Computed values

- polar orthorhombic (Pca21) HfO2 with Y on 9.38% of the cation sites and V on 9.38% of the cation sites, stress-free, one quasi-random Hf26Y3V3O64 cell, uniform polarization reversal with oxygen crossing the cation planes, through Pbcm: r²SCAN+rVV10 (remark: this method missed its lab check; real films switch at far lower fields) theoretical intrinsic coercivity from the steepest slope of the polarization-reversal path, forward 14.5 MV/cm, intrinsic coercive field for backward switching, from the steepest slope of the energy path 14.3 MV/cm
- silicon-doped Hf0.25Zr0.75O2 in the polar Pca2_1 phase, Si on 3.12% of cation sites, stress-free, one quasi-random Zr24Hf7SiO64 cell, uniform polarization reversal with oxygen crossing the cation planes, through Pbcm: LDA (remark: the same calculation in r2SCAN+rVV10 missed its lab check; real films switch at far lower fields) theoretical intrinsic coercivity from the steepest slope of the polarization-reversal path, forward 18.1 MV/cm, intrinsic coercive field for backward switching, from the steepest slope of the energy path 18.3 MV/cm
- Ca,W-codoped polar orthorhombic Hf0.5Zr0.5O2 (Pca2₁) with 3.12% Ca and 3.12% W on the cation sites, stress-free, one quasi-random Hf15Zr15CaWO64 cell, uniform polarization reversal with the polar and spacer layers swapping roles: LDA (remark: the same calculation in r2SCAN+rVV10 missed its lab check; real films switch at far lower fields) theoretical intrinsic coercivity from the steepest slope of the polarization-reversal path, forward 13.3 MV/cm, intrinsic coercive field for backward switching, from the steepest slope of the energy path 11.8 MV/cm
- zinc- and silicon-codoped wurtzite GaN, with 8.33% and 8.33% of cation sites occupied, respectively, (0001) film at +2% biaxial strain, one quasi-random Ga40Zn4Si4N48 cell, uniform polarization reversal through the layered hexagonal structure: LDA (remark: the same calculation in r2SCAN+rVV10 missed its lab check; real films switch at far lower fields) theoretical intrinsic coercivity from the steepest slope of the polarization-reversal path, forward 37.3 MV/cm, intrinsic coercive field for backward switching, from the steepest slope of the energy path 36.8 MV/cm
- polar orthorhombic (Pca21) HfO2 with Ba on 3.12% of the cation sites and W on 3.12% of the cation sites, stress-free, one quasi-random Hf30BaWO64 cell, uniform polarization reversal with the polar and spacer layers swapping roles: r2SCAN (remark: the same calculation in r2SCAN+rVV10 missed its lab check; real films switch at far lower fields) theoretical intrinsic coercivity from the steepest slope of the polarization-reversal path, forward 15.1 MV/cm, intrinsic coercive field for backward switching, from the steepest slope of the energy path 8.8 MV/cm
- polar orthorhombic (Pca21) ZrO2 with Ge on 3.12% of the cation sites and Sn on 3.12% of the cation sites, stress-free, one quasi-random Zr30GeSnO64 cell, uniform polarization reversal through the tetragonal structure: LDA (remark: the same calculation in r2SCAN+rVV10 missed its lab check; real films switch at far lower fields) theoretical intrinsic coercivity from the steepest slope of the polarization-reversal path, forward 10.2 MV/cm, intrinsic coercive field for backward switching, from the steepest slope of the energy path 9.3 MV/cm
- tin-doped Hf0.5Zr0.5O2 in the polar Pca2_1 phase, Sn on 6.25% of cation sites, (001) film at -2% biaxial strain, one quasi-random Hf15Zr15Sn2O64 cell, uniform polarization reversal with the polar and spacer layers swapping roles: LDA (remark: the same calculation in r2SCAN+rVV10 missed its lab check; real films switch at far lower fields) theoretical intrinsic coercivity from the steepest slope of the polarization-reversal path, forward 14.9 MV/cm, intrinsic coercive field for backward switching, from the steepest slope of the energy path 14.8 MV/cm
- polar orthorhombic (Pca21) Hf0.5Zr0.5O2 with Ba on 3.12% of the cation sites and W on 3.12% of the cation sites, stress-free, one quasi-random Hf15Zr15BaWO64 cell, uniform polarization reversal with the polar and spacer layers swapping roles: PBEsol (remark: the same calculation in r2SCAN+rVV10 missed its lab check; real films switch at far lower fields) theoretical intrinsic coercivity from the steepest slope of the polarization-reversal path, forward 9.6 MV/cm, intrinsic coercive field for backward switching, from the steepest slope of the energy path 9.1 MV/cm